At the MACE-MPA-0 (machine-learned potential) level, BiGaIn6 (space group No. 123) (+3% biaxial strain parallel to (100), zero out-of-plane strain) shows an elastic strain energy of 9.536 meV per atom and a mean in-plane normal stress in the tension-positive convention of 1.754 GPa.

According to PET-OMat-S (machine-learned potential), Pd2PuSi2 (space group No. 139) (+2.4% biaxial strain parallel to (110), zero out-of-plane strain) has an elastic strain energy of 17.71 meV per atom and a mean in-plane normal stress in the tension-positive convention of 6.457 GPa.

At the PET-OMAD-S (machine-learned potential) level, PdSc2Si2 (space group No. 12) (uniaxial strain ∥ [001]: -1.2%) shows an elastic strain energy of 1.022 meV per atom and a σ_uniaxial (tensile > 0) of -1.656 GPa.

According to SevenNet-l3i5 (machine-learned potential), CuSnZr6 (space group No. 200) (+2% strain along the [111] axis, no transverse cell relaxation) has an elastic strain energy of 3.256 meV per atom and a σ_uniaxial (tensile > 0) of 2.415 GPa.

At the MACE-MPA-0 (machine-learned potential) level, B2Ir3Pu (space group No. 191) ((0001) plane strained biaxially by +0.8%) shows an elastic strain energy of 2.202 meV per atom and a mean in-plane normal stress in the tension-positive convention of 3.236 GPa.

At the PET-OMat-S (machine-learned potential) level, In3Ga4SbAs6 (space group Cm) (+1% biaxial strain in the (001) plane) shows an elastic strain energy of 1.793 meV per atom and a mean in-plane normal stress in the tension-positive convention of 1.056 GPa.

According to PET-OMAD-S+D3(BJ) (machine-learned potential), C16H10HgN4S4 (space group No. 5) ((001) plane strained biaxially by -1.6%) has an elastic strain energy of 0.472 meV per atom and a mean in-plane normal stress in the tension-positive convention of -0.446 GPa.

At the PET-MAD-S 1.6 (machine-learned potential) level, O10Sr4Zr3 (space group No. 139) (uniaxial strain ∥ [110]: +2%) shows an elastic strain energy of 3.562 meV per atom and a σ_uniaxial (tensile > 0) of 3.820 GPa.

At the PET-MAD-S 1.6 (machine-learned potential) level, delafossite CuO2Sc (space group No. 166) ((11-20) plane strained biaxially by +1.5%) shows an elastic strain energy of 6.139 meV per atom and a mean in-plane normal stress in the tension-positive convention of 5.014 GPa.

At the PET-OMat-S (machine-learned potential) level, Ti2NbTe4 (space group C2/m) (+2.25% biaxial strain in the (001) plane, other dimensions held) shows an elastic strain energy of 9.263 meV per atom and a mean in-plane normal stress in the tension-positive convention of 2.485 GPa.

According to DFT-LDA, cubic KNbO3 (uniaxial strain ∥ [001]: -0.5%) has an elastic strain energy of 0.420 meV per atom and a σ_uniaxial (tensile > 0) of -2.196 GPa.

At the DFT (PBEsol) level, Ge2Si7Sn5 (space group No. 160) ((10-10) plane strained biaxially by -1.6%) shows an elastic strain energy of 5.655 meV per atom and a mean in-plane normal stress in the tension-positive convention of -2.174 GPa.

At the DFT-LDA level, Hg3ZnS2Te2 (space group P3m1) (+2.4% biaxial strain in the (0001) plane) shows an elastic strain energy of 8.159 meV per atom and a mean in-plane normal stress in the tension-positive convention of 2.109 GPa.

At the EAM (force field) level, Co6TaTi (space group No. 25) ((001) plane strained biaxially by -2%) shows an elastic strain energy of 8.332 meV per atom and a mean in-plane normal stress in the tension-positive convention of -5.471 GPa.

At the r²SCAN+D3(BJ) level, SnPt2S2Se4 (space group P3m1) (+1.5% uniaxial strain along [0001]) shows an elastic strain energy of 0.214 meV per atom and a σ_uniaxial (tensile > 0) of 0.321 GPa.

At the TPSS level, Ca2NCl (space group R-3m) (+3% shear strain between [1-100] and [11-20]) shows an elastic strain energy of 2.562 meV per atom and a stress in shear of 1.404 GPa.